DFT results

1. Si (P4₃2₁2, no. 96): PBEsol optical absorption threshold at 10 per micron 1.656 eV, optical reflectance for 589 nm light 61.36 %, refractive index at 589 nm 7.041, k (589 nm) 2.869, refractive index at 193 nm 0.659, k (193 nm) 2.731 [measured: Si (diamond, Fd-3m): refractive index 3.4 (300 K)]
2. KBaSb (potassium barium antimonide) (F4̄3m, no. 216), (110) surface, 17.3-Å-thick slab: HISS VBM depth below vacuum 3.4 eV
3. Rh₂Ni₃ intermetallic (Immm, no. 71), (001) surface, 19.2-Å-thick slab: HSE12s (remark: doubtful: the cells may be in different spin or electronic states, so their differences needn't come from the stated change) E_vac − EF 4.1 eV
4. LaBiO₄ (lanthanum bismuth oxide), thin (001)-oriented layer, film thickness ~10 Å, plane indexed on the ordered lattice: HSE06 theoretical Eg 1.9 eV
5. LaPtInGa2 (P4/nmm), neutral Pt vacancy, 30-atom cell: r2SCAN near-Fermi-level density of states (DOS, window half-width ≈ 0.4 eV) 0.404 states/eV per atom
6. Bi₂S₂Te (R3̄m, no. 166), 2D sheet, 2-layer-thick film: HSE06+D3 EA 4.7 eV
7. Mn₄CuAl₅ intermetallic (P4/mmm, no. 123), (110) surface, 5.8-Å-thick slab: r2SCAN (remark: doubtful) E_vac − EF 4.5 eV
8. K₂LaO₆I (Fm3̄m, no. 225), Iᵢ× defect, 40-atom cell, chemical potentials of the pure elements: r2SCAN (remark: doubtful) energy of formation 6.6 eV
9. Ti₂Sn₂SSe₇ (P3m1, no. 156), V_Sn× defect (site 1 of 2), 36-atom supercell: r2SCAN+D3(BJ)+SOC theoretical E_LUMO − E_HOMO 0.000 eV
10. CrPd₆In intermetallic (Pmmm, no. 47), Al_In defect, on 1 of 4 sublattice sites: HSE06 near-Fermi-level density of states (DOS, window half-width ≈ 0.4 eV) 0.553 states/eV per atom, total spin magnetic moment of the cell 0.001 Bohr magnetons, maximum site-projected spin moment 3.608 Bohr magnetons
11. Co₈Pt₃ intermetallic (C2/m, no. 12): PET-OMat-S (machine-learned potential) (remark: without LO-TO splitting) highest phonon wavenumber at q = 0 (without LO–TO splitting) 232 1/cm
12. BaCu₈P₄ (barium copper phosphide) (P1̄, no. 2), (100) surface, 10.1-Å-thick slab: HSE06 E_vac − EF 4.8 eV
13. Sc₄SeTe₅ (C2/m, no. 12): PBEsol (remark: doubtful: it relaxed to a cell whose proportions differ from the given one's by over 8%) near-Fermi-level density of states (DOS, window half-width ≈ 0.4 eV) 0.275 states/eV per atom
14. BaBiSe₃ (barium bismuth selenide) (P1̄, no. 2), Br_Se defect (5-fold site), on 1 of 18 sublattice sites: r2SCAN unit-cell edge length a 6.000 angstrom, b 8.029 angstrom, lattice constant c 8.169 angstrom, average distance from the dopant site to its 5 nearest neighbors 3.317 angstrom, relative change in volume per atom -0.431 %
15. Hg₄AgPd₄ intermetallic (I4/mmm, no. 139): r2SCAN crystallographic density Dx 13.75 g/cm3, average nearest-neighbor distance 2.823 angstrom, unit-cell edge length a 8.851 angstrom, lattice constant c 4.118 angstrom, mean nearest-neighbour (NN) distance of silver for a coordination number of 12 2.884 angstrom, mean nearest-neighbour (NN) distance of palladium for a coordination number of 12 2.913 angstrom
16. BeSnSb2 (I-42d), (110) surface, 14.9 Å film: r2SCAN (remark: doubtful: the gap is so narrow that the bands may be crossed or inverted) theoretical minimum vertical band gap 0.466 eV
17. Y₆ScInN₈ (yttrium scandium indium nitride) (P2/m, no. 10), Scᵢ× defect, 32-atom cell, chemical potentials of the pure elements: r2SCAN energy of formation 5.1 eV
18. RhCu₂In intermetallic (I4̄m2, no. 119), V_Cu× defect (site 2 of 2), 32-atom cell, chemical potentials of the pure elements: r2SCAN energy of formation 0.8 eV
19. Ca₃AuIn₃Ge₂ (calcium gold indium germanide) (P31m, no. 157), Hᵢ× defect, 27-atom supercell: PBEsol near-Fermi-level density of states (DOS, window half-width ≈ 0.4 eV) 0.256 states/eV per atom
20. Ti2AlC MAX phase (P63/mmc), N substituting for C, 1 in 8: r2SCAN unit-cell edge length a 3.048 angstrom, lattice constant c 13.68 angstrom, average distance from the dopant site to its 6 nearest neighbors 2.086 angstrom, relative change in volume per atom -0.723 %
21. CaSn₂S₅ (calcium tin sulfide) (Pmmn, no. 59), 2D sheet, 1L nanosheet: optB88-vdW electron effective mass m* 0.32 m_0
22. Sc₆SnGeS₄ (C2/m, no. 12): r2SCAN formation enthalpy -1.7 eV atom⁻¹
23. IrNiGe₂ (iridium nickel germanide) (Pmc2₁, no. 26), (010) surface, 11.9-Å-thick slab: r2SCAN average nearest-neighbor distance 2.377 angstrom, film thickness t from the outermost nuclear positions 10.69 angstrom, minimum distance between any two atoms 2.347 angstrom
24. Pt₃Ag₄ intermetallic (R3, no. 146), Au_Ag defect (site 1 of 2), on 1 of 16 sublattice sites: vdW-DF3-opt2 substitution energy -0.1 eV